Calculated properties

HSE06 gives Al7P2As2Sb3 in R3m a calculated minimum vertical band gap of 1.145 eV and a harmonic average of the effective mass of holes over crystal directions of 0.297 mₑ.
HSE06 predicts that orthorhombic Ag-Pt compound AgPt3 in Pmmm, orthorhombic (remark: doubtful: it includes the strain energy of another functional's geometry) has a formation energy from the elements of 0.02 eV/atom.
BEEF-vdW predicts that trigonal Zr2TaSe4Te2 in P3m1, trigonal has an atomic volume of 27.8 A^3/atom.
PBEsol gives Ga5Al3Sb4As4 in Amm2 (+3% uniaxial strain along [100]) an atomic volume of 26.0 A^3/atom.